| compound | case | method | result |
|---|---|---|---|
| ReSSe | sheet | r2SCAN meta-GGA | density of states within about 0.2 eV of the Fermi level 0.571 states/eV per atom |
| TaWS4 | 2D form, -3% biaxial strain in its plane | DFT (PBE) | density of states within about 0.2 eV of the Fermi level 0.491 states/eV per atom; energy relative to the unstrained cell 31.15 meV/atom; mean in-plane stress, positive in tension -5.416 N/m |